DFT results

compound; symmetry; system; functional; remark; result
tetragonal sodium strontium calcium antimonide Na₂SrCaSb₂; P4̄m2; 1:1 superlattice; WC; -; atomic volume 34.3 A^3/atom
rhombohedral Zr-Ti-Ir compound ZrTiIr₆; R3̄m; 2:2 superlattice; r2SCAN; -; atomic volume 15.0 A^3/atom
orthorhombic W-Co-Ir compound W₂Co₅Ir₅; Pmma; 2:2 superlattice; PBEsol+DMFT; -; theoretical electronic band gap 0.00 eV
monoclinic BiCaSbO₄; Cm; 1:1 superlattice; PBEsol; -; median optical transition energy 6.029 eV
tetragonal sodium niobate; P4mm; -; HSE06+BSE; -; median optical transition energy 6.040 eV
hexagonal Ga₂SeS; P6₃mc; -; GLLB-SC; -; hole eff. mass (directional harmonic avg.) 0.441 m0
orthorhombic HgAsP; Pmma; 1:1 superlattice; PBEsol; doubtful; theoretical electronic band gap 0.00 eV
Ni3GaTe2; -; sheet, two layers, turned 180°, Te over Ga; HISS; -; work function Φ 4.70 eV
rhombohedral CdSbP; R3m; -; HSE06; -; formation energy per atom 0.18 eV atom⁻¹
orthorhombic chromium vanadium carbide CrV₂C; Cmcm; -; r2SCAN; -; DOS within ~0.4 eV of EF 0.636 states/eV per atom
orthorhombic Pt-Ag-Au compound Pt₂Ag₅Au₅; Pmma; 2:2 superlattice; r2SCAN; -; "calculated density 15.58 g cm⁻³; nearest-neighbor distance averaged over all atoms 2.851 Å; unit-cell parameter a 4.039 Å; unit-cell parameter b 12.27 Å; cell length c 8.230 Å; mean bond length at the Ag site for 12-fold coordination 2.886 Å"
rhombohedral TiZrSe₂H₂Br₂; R3m; 2:2 superlattice; r2SCAN+D3(BJ); -; effective mass of electrons 2.45 m0